| crystal | symmetry | system | functional | remark | result |
|---|---|---|---|---|---|
| monoclinic HfO$_2$ | - | S-Sn pair (S$_\text{O}$–Sn$_\text{Hf}$), charge +1, spin 1/2, on the O site with 3 Hf at a mean 2.08 Å, about C1 symmetry, nucleus: O with 2 Hf at 2.08 to 2.09 Å, 1 Sn at 2.22 Å and 1 S at 2.37 Å, 2.37 Å from the atom with the most spin | r2SCAN on HSE06 geometries | this charge is never the stable one | eQV_zz/h at the ¹⁷O nucleus -4.20 MHz; net spin within the atom's Voronoi cell 0.333 electrons |
| hydroxylated bixbyite In2O3(111), with 3.4 bridging OH per nm² | - | Si atom (in C4H13N2Si; bonded to H and 2 N, and to O of the surface) of the adsorbed product of the step O-H* + SiH(NMe2)3 → O-SiH(NMe2)2* + HNMe2, coverage 0.56 per nm² | r2SCAN ΔSCF on r2SCAN+rVV10 geometries | its lab check passed, but had no case like this; the product may have lower forms | Si 2p3/2 core-level binding energy (CLBE, from the surface's pre-adsorption vacuum level, aligned to one measured peak) 105.70 eV |
| Al-site Ga near the a-Al$_2$O$_3$/a-InGa$_3$Zn$_2$O$_8$ interface | - | a-Al$_2$O$_3$ side, 0.3 Å from interface 2, site with 4 O nearest neighbors | r2SCAN | one site in one model; shallow levels aren't counted | stable charge state at the VBM of amorphous InGa$_3$Zn$_2$O$_8$ 2 e; stable defect charge for the Fermi level at the bottom of the conduction band of amorphous InGa$_3$Zn$_2$O$_8$ 0.00 e |
| Mo | Im$\bar{3}$m | ordered alloy formed by replacing 1 out of every 16 Mo atoms with Rh, Mo$_{15}$Rh cell in Pm-3m, no net charge, uniaxial-stress tension in [100], other stress components zero | r2SCAN | not checked against measurements; earlier instabilities weren't tested | tensile σ$_{ideal}$ (first true-stress peak) 25.0 GPa; engineering strain corresponding to the ideal tensile strength 12.5 %; Δσ$_{ideal}$/σ$_{ideal}$(pure host) -20.7 % |
| CH$_3$N(ads) → CH$_3$(ads) + N(ads) on NiSi(010) (Ni/Si termination, b < a < c) | - | - | rev-vdW-DF2 | this method missed its lab check | activation energy from the adsorbed reactant 1.70 eV |
| near-interface V_Si decorated with H at the Si$_4$O$_5$N$_2$–Si(001) interface | - | distance from interface 1 into the Si: 3.4 Å | HISS | one site in one model; a nearby site is lower; a lower state of another sort isn't counted; not checked against measurements | binding energy of H relative to a free H atom (positive if bound), charge state +1 before and after binding 3.38 eV; binding energy of H relative to a free H atom (positive if bound), charge state -1 before and after binding 3.36 eV; binding energy of H relative to a free H atom (positive if bound), charge state -2 before and after binding 3.26 eV; BE relative to gas-phase atomic H (E$_F$ − E$_V$ = 0 in Si, positive = favorable binding) 3.38 eV; energy gained on binding a free hydrogen atom when the Fermi level lies at the conduction band minimum of silicon 3.36 eV |
| gaseous SnCl(NH2)3 | - | name: triamidochlorotin | G0W0@ωB97X-D3(BJ)//ωB97X-D3(BJ) | not checked against measurements | binding energy of the occupied level numbered 8 from the HOMO, degenerate sets counted once 26.4 eV; binding energy of the occupied level numbered 9 from the HOMO, degenerate sets counted once 26.9 eV |
| PH3 adsorbed on bare monoclinic ZrO2(001) | - | coverage 0.93 per nm², intact | rev-vdW-DF2//r2SCAN+rVV10 | not checked against measurements; the surface is metastable, as it has a lower form | E$_{slab}$+ads − E$_{slab}$ − E$_{ads}$,free -0.76 eV |
| B adsorbed on Cu(100) | - | most favorable site, 1.7 B atoms nm⁻² | rev-vdW-DF2 | this method missed its lab check on pure metals | boron adsorption energy ΔE$_{ads}$ referenced to BH$_3$(g) − 3/2 H$_2$(g) (negative values are exothermic) -0.10 eV |
| diamond-cubic Ge | Fd$\bar{3}$m | vacancy-H pair (V$_\text{Ge}$–H$_\text{i}$), at the measured lattice, charge -2, spin 1/2, about Cs symmetry, nucleus: Ge with 4 Ge at 2.45 to 2.49 Å, 4.31 Å from the atom with the most spin, mean of 2 alike | HSE06 | probably depends on the cell's size; sensitive to the k-mesh | net spin within the atom's Voronoi cell 0.036 electrons; net s-electron spin within the atom's projector augmented-wave sphere 0.003 electrons; PAW-sphere p spin population of the atom 0.019 electrons; integrated d spin density inside the atomic PAW sphere 0.001 electrons |
| wurtzite ZnO | P63mc | Ir on Zn's site, charge 0, spin 3/2, about C3v symmetry, nucleus: O with 4 Zn at 1.96 to 1.98 Å, 5.02 Å from the atom with the most spin, mean of 6 alike | PBEsol on HSE06 geometries | - | ¹⁷O Fermi contact term -2.47 MHz; anisotropic part b of the ¹⁷O hyperfine interaction (A∥ = a$_{iso}$ + 2b) -0.22 MHz; net spin within the atom's Voronoi cell 0.005 electrons |
| an extra C atom in amorphous Ta4N5 | - | in one cell, at the most stable site, with nearby atoms Ta 2.09, Ta 2.16, Ta 2.16, Ta 2.19, Ta 2.19, Ta 2.23 Å away | r2SCAN | a most stable site has a host atom moved to another place, and a lower one may have been missed; a learned potential made the glass | Bader charge on C -1.85 e; rough estimate of the partial volume of carbon 5.4 Å3; maximum host-atom displacement (N atom) 2.97 Å |
| gaseous CoCp(OH2) | - | name: aqua(cyclopentadienyl)cobalt | CCSD(T)//ωB97X-D3(BJ) | not checked against measurements; spin-contaminated | adiabatic electron affinity including structural rearrangement of the anion 1.43 eV; anion vertical detachment energy (after anion rearrangement) 1.57 eV |
| gas-phase ion-pair formation e⁻ + Ge(iPr)Cl3 → Ge(iPr)Cl2⁺ + Cl⁻ + e⁻ | - | - | CCSD(T)//ωB97X-D3(BJ) | not checked against measurements | thermodynamic energy threshold E$_{thr}$ at 0 K 7.98 eV |
| gaseous Ta(NEtMe)3 | - | name: tris(ethylmethylamido)tantalum | G0W0@ωB97X-D3(BJ)//ωB97X-D3(BJ) | not checked against measurements | binding energy of the occupied level numbered 19 from the HOMO, degenerate sets counted once 21.5 eV; binding energy of the occupied level numbered 20 from the HOMO, degenerate sets counted once 23.8 eV; binding energy of the occupied level numbered 21 from the HOMO, degenerate sets counted once 27.1 eV |
| bare (110) surface of RuO$_2$ | - | ordered monolayer of the carboxylic acid C7H6O2 (R-COOH → RCOO* + H*, R = phenyl, H* on a surface anion), molecular coverage 5.1 nm⁻², 2 per periodic cell | rev-vdW-DF2 | this kind of calculation missed its lab check; r2SCAN+rVV10's magnetism here may be an artefact; such changes were mostly too negative; not every molecule is bonded to the surface; protons moved, so the layer isn't quite the equation's product; without spin, though the layer may be magnetic | work function difference (coated minus uncoated) -1.72 eV |
| the CsCl-type RuAl(110) / 12.7 N atoms per nm² / CsCl-type RuAl(110) junction | - | listed from the bottom up, close-packed rows parallel | r2SCAN + Landauer transport | this method missed its lab check on sharp joins of pure metals; an idealized interface; it has moments that may be an artifact; a lower structure may exist | spin-up specific resistance 6.68 fΩ m²; spin-down channel area-specific resistance 5.80 fΩ m² |
| wurtzite AlN | - | Al-site Pt, charge 0, spin 3/2, about C3v symmetry, nucleus: Pt with 4 N at 2.09 to 2.10 Å, part of the defect and with the most spin | DD-PBE0 on HSE06 geometries | transition-metal guests' couplings missed their lab check; much of the isotropic part may be the PAW potential's error; the orbital term is left out, and may be large | ¹⁹⁵Pt isotropic hyperfine constant -947 MHz |
| HOCl + GeH$_3$(GeH$_3$) reaction yielding HCl + GeH$_3$(OGeH$_3$) in water | - | solutes in molecular (undissociated) form, 1 M in pure water, implicit solvation only | r2SCAN-D4/SMD//B3LYP-D4 | checked against only a few measurements | Gibbs free energy of reaction at 25 °C -257.6 kJ/mol |
| Pd/o-Hf$_{0.5}$Zr$_{0.5}$O$_2$/Pd stack in short circuit ((001)-oriented Pca2_1 film, (110)-oriented metal) | - | 8 cation planes thick, ordered alloy, fcc Pd strained to fit the film, abrupt single-domain model, polarization counted from cubic fluorite, polarized from bottom to top, with one O moved from the film's outermost layer into the electrode at the bottom interface, one per 79 Å², neutral cell, planes counted from the interface that the polarization points away from | r2SCAN+rVV10 | not checked against measurements; an electrode reconstructed; the defect may be spread over several sites | plane-resolved DOS at E = E$_F$ in cation plane no. 7 0.0035 per eV per cation; plane-resolved DOS at E = E$_F$ in cation plane no. 8 0.042 per eV per cation |
| the reaction CH2CHCH2* → CH2CHCH* + H* on Al/Rh-terminated RhAl(110) precovered with 4.0 Al(CH3) per nm² | - | 1.01 nm² cell | harmonic transition-state theory on optB88-vdW//rev-vdW-DF2 | the same calculation in rev-vdW-DF2 missed its lab check on clean surfaces' barriers | log10 k$_{fwd}$ (s⁻¹) at 200 °C 1.8; log10 k$_{fwd}$ (s⁻¹) at 300 °C 3.7; log10 k$_{fwd}$ (s⁻¹) at 400 °C 5.1; log10(k$_{rev}$/s⁻¹) at 300 °C, per site at unit coverages 8.0 |
| diamond(111), with one H on each top C atom, after replacing 9.1 H per nm² by Cl | - | 0.88 nm² surface cell | r2SCAN+rVV10 | from a provisional projection | ICOHP(Cl-C), mean for added Cl bonded to 1 C -7.19 eV; mean Cl-C bond order (ICOBI) for added Cl bonded to 1 C 0.92 |
| hydroxylated (101) face of α-cristobalite (SiO$_2$) bearing 4.9 Q³ silanols per nm² | - | etch step (*NH)SiF2(CH3) + H2O(g) → *NH2 + SiF2(CH3)(OH)(g) (H2O breaking the last Si-N back bond), 1.63 nm² surface cell | rev-vdW-DF2//r2SCAN+rVV10 | r2SCAN+rVV10 missed its lab check on barriers | E$_{act}$ (adsorbed reactants → TS) 1.15 eV; E(TS) − E(separated reactants) 0.51 eV; E$_a$,rev (from adsorbed products) 1.16 eV |
| W(110) with an adatom | - | reaction W(CO)2* + CO(g) → W(CO)3* at the added W atom (originally bonded to 4 W), 1.77 nm² cell | r2SCAN+rVV10 | not checked against measurements; a state may be metastable | reaction energy of the ligand uptake step -2.44 eV |